Simulation summary

PBEsol+D3(BJ) gives orthorhombic HgZn3Se2Te2 (space group Pmm2, No. 25) ([100] axis strained uniaxially by +0.5%) a mh* (harmonic average over directions) of 0.097 m_0.

GGA-PBE predicts that high quartz (SiO2) ((11-20) in-plane biaxial strain of -2.4%) (remark: doubtful) has a mh* (harmonic average over directions) of 2.444 m_0.

LDA predicts that NaP2SbSe6 (space group C2) has a mh* (harmonic average over directions) of 0.979 m_0.

AM05 gives monoclinic In2ScAlN4 (space group Cm, No. 8) ([100] axis strained uniaxially by -1%) a mh* (harmonic average over directions) of 1.294 m_0, an energy relative to the unstrained structure of 0.789 meV atom⁻¹ and a stress along the uniaxial loading direction (positive for tension) of -1.676 GPa.

GGA-PBE predicts that tetragonal Hf3ZrO8 (space group P-4m2, No. 115) (remark: doubtful) has a mh* (harmonic average over directions) of 1.264 m_0.

GGA-PBE predicts that cubic Sn3SiC4 (space group P-43m, No. 215) ((001) in-plane biaxial strain of -0.5%) has a mh* (harmonic average over directions) of 0.502 m_0.

PBE+D3(BJ) gives rhombohedral Ca2MgZn3O6 (space group R3, No. 146) a mh* (harmonic average over directions) of 2.739 m_0.

GGA-PBEsol predicts that tetragonal ZrTiO4 (space group P-4m2, No. 115) (remark: doubtful) has a mh* (harmonic average over directions) of 1.522 m_0.

GGA-PBE gives orthorhombic LiAgCl2 (space group Pmn2_1, No. 31) a mh* (harmonic average over directions) of 1.941 m_0, a G_VRH of 5.87 GPa, a Young's modulus (Voigt–Reuss–Hill average) of 16.29 GPa, an isotropic Poisson ratio (VRH) of 0.388 and a polycrystalline longitudinal elastic wave velocity vl of 3.163 km/s.

r²SCAN+rVV10 predicts that orthorhombic GeSi3O8 (space group Cmmm, No. 65) ((001) in-plane biaxial strain of +1.6%) has a mh* (harmonic average over directions) of 1.314 m_0, an energy relative to the unstrained structure of 6.475 meV atom⁻¹ and an average in-plane stress (tensile positive) of 7.662 GPa.

SCAN gives rhombohedral TiGeO4 (space group R-3m, No. 166) (remark: doubtful) a mh* (harmonic average over directions) of 2.007 m_0.

LDA predicts that BaSrZr2O6 (space group R3m) has a mh* (harmonic average over directions) of 1.264 m_0.

GGA-PBE gives cubic RbI (space group Fm-3m, No. 225) (in the KI lattice) a mh* (harmonic average over directions) of 0.961 m_0.

GGA-PBEsol gives tetragonal K2Ca2AsSb (space group P4mm, No. 99) (remark: doubtful) a mh* (harmonic average over directions) of 2.247 m_0.

GGA-PBE gives trigonal GeBi3SbS7 (space group P3m1, No. 156) a mh* (harmonic average over directions) of 0.416 m_0.

GGA-PBEsol gives orthorhombic Te2Ta2Se9 (space group Fdd2, No. 43) a mh* (harmonic average over directions) of 0.793 m_0.